formula, space group, system, method, remark, result
β-Si₃N₄(0001) functionalized with NH₂ at 6.0/nm² and NH at 6.0/nm², -, "band of the O-C stretch of CH3 bonded to O (one mode per cell) at the reacting site after the step N-H* + Hf(MeCp)2Me(OMe) → N-Hf(MeCp)2(OMe)* + CH4, 1.5 nm² cell", DFT (PBEsol), "not checked against measurements; the product may have lower forms; rough, from few k-points", "IIR per cell (in-plane, x + y) 320 km/mol"
the gas-phase dissociative ionization e⁻ + C2F → C2 + F⁺ + 2 e⁻, -, parent molecule: fluoroethynyl radical, PBE0-D3(BJ)//ωB97X-D3(BJ), not checked against measurements, thermochemical threshold Eth(0 K) 22.43 eV
glassy InGaZnO₄, -, "Zn atom (bonded to 4 O; 3.61 Å from the defect) at an O vacancy holding one H (charge -1; as H on metal; the missing O was bonded to 1 In, 1 Ga and 1 Zn; nearest metals In at 1.8 Å, Zn at 1.9 Å, Ga at 2.1 Å, In at 2.7 Å and In at 3.5 Å)", r2SCAN meta-GGA, "not checked against measurements; a learned potential made the glass; it may ionize in a larger cell; metals trap two of the electrons, and in HSE06 such forms are almost never as stable as charge +1; without the cell's charged background, about 0.2 eV higher per unit of positive charge; with the core hole its sign may differ", "Zn 1s binding energy shift in the initial-state approximation, relative to the Zn mean in the pristine film -0.57 eV; Zn 1s BE shift (initial state only, same atom, defective minus pristine) -0.05 eV"
Al₅Ba₃, No. 194, r2SCAN structure, PBEsol + Boltzmann transport with a constant mean free path, the same calculation in r2SCAN missed its lab check; the mean Hall coefficient's sign depends on the scattering that is assumed, "normal Hall coefficient at 295 K (low field along a, negative for n-type conduction) 5.54 ×10⁻¹⁰ m³/C; 295 K low-field ordinary Hall coefficient (B along c, electrons negative, holes positive) 1.08 ×10⁻¹⁰ m³/C; direction-averaged ordinary low-field Hall coefficient RH at 295 K (negative for electrons) 4.05 ×10⁻¹⁰ m³/C"
gaseous SiH2=NH, -, name: silanimine, ωB97M-V//ωB97X-D3(BJ), not checked against measurements, VDE (anion) 1.10 eV
wurtzite AlN, P63mc, Ru on Al's site, r2SCAN meta-GGA, -, "closest ruthenium–nitrogen distance, charge state +3 1.87 Å; Ru off-site displacement, q = +3 0.07 Å; closest ruthenium–nitrogen distance, charge state +2 1.88 Å; Ru off-site displacement, q = +2 0.13 Å; closest ruthenium–nitrogen distance, charge state +1 1.96 Å; Ru off-site displacement, q = +1 0.16 Å"
"W(NtBu)2(NMe2)2 adsorbed on Si(111), with one H on each top Si atom", -, "coverage 0.65 per nm², intact", r2SCAN+rVV10, -, "E_def,surf 0.01 eV; adsorbate distortion energy 0.02 eV; interaction energy of the strained adsorbate and surface in the distortion/interaction analysis -0.58 eV; nonlocal dispersion contribution to the adsorption energy -0.52 eV"
hydrolysis of the Si–Br bond of SiH₃-Br in water, -, "3 further explicit waters, in pure water, associative path", ωB97M-V/SMD//B3LYP-D4, this method missed its lab check, "electronic complexation energy (reactant complex minus separated reactants) -12.7 kJ mol⁻¹; electronic energy of the intermediate (IM, adduct) relative to the separated-reactant asymptote -36.9 kJ mol⁻¹; E_elec(TS2, Si–Br breaking and H transfer) − E_elec(separated reactants) -23.7 kJ mol⁻¹; electronic energy change from the isolated reactants to the product complex -58.9 kJ mol⁻¹"
OH-terminated amorphous HfO₂ (6.7 OH nm⁻²), -, "bis(ethylcyclopentadienyl)ruthenium adsorbed on a full inhibitor layer of ethanol (bound by EtOH + OH* → C2H5O* + H2O; 5.9 per nm²), 1.19 nm² cell", r2SCAN+rVV10, not checked against measurements; one patch of a glass that a learned potential made, "adsorption energy for molecular (undissociated) adsorption, negative if favourable -0.78 eV"
gas-phase dissociative electron attachment e⁻ + Ta(vinyl)F4 → TaF4 + C2H3⁻, -, -, ωB97M-V//ωB97X-D3(BJ), not checked against measurements, thermochemical threshold Eth(0 K) 2.68 eV
bare alpha-Al₂O₃ (0001), -, "Ta atom (bonded to 5 Cl, and to 3 O of the surface) of intact adsorbed TaCl5, coverage 0.73 per nm²", r2SCAN on r2SCAN+rVV10 geometries, "less sure, as electrons probably drifted into a level that the hole pulls down", "net Bader charge of the core-ionized tantalum atom, core-hole charge included 2.29 e; adsorbate Bader electron gain in the core-hole state (overstates charge transfer) 0.55"
dissociative ionization of gaseous RuO₂H into Ru(O)H + O⁺ + 2 e⁻ by electron impact, -, -, CCSD(T)//ωB97X-D3(BJ), not checked against measurements; a large triples correction, thermochemical threshold Eth(0 K) 18.91 eV